DFT results

[HSE06 on r2SCAN geometries] amorphous InGaZnO4 with a low mass density of 5.24 g cm⁻³, O atom (bonded to 1 Ga and 3 Zn; 2.97 Å from the defect) at an O vacancy holding one H (charge -1; as H on metal; the missing O was bonded to 2 Ga and 1 Zn; nearest metals Ga at 1.8 Å, Ga at 1.9 Å, Zn at 2.4 Å, Zn at 3.1 Å and Zn at 3.3 Å) (remark: such values missed their lab check; a learned potential made the glass; metals trap two of the electrons, and in HSE06 such forms are almost never as stable as charge +1): ¹⁷O quadrupolar coupling constant C_Q = 2.23 MHz
[r2SCAN with semicore states] amorphous In-Ga-Zn oxide (In:Ga:Zn = 1:3:6), O atom (bonded to 1 Ga and 2 Zn at 1.83 to 1.95 Å), defect-free, quenched sample 3 (remark: such values missed their lab check; a learned potential made the glass): ¹⁷O quadrupolar coupling constant C_Q = 4.61 MHz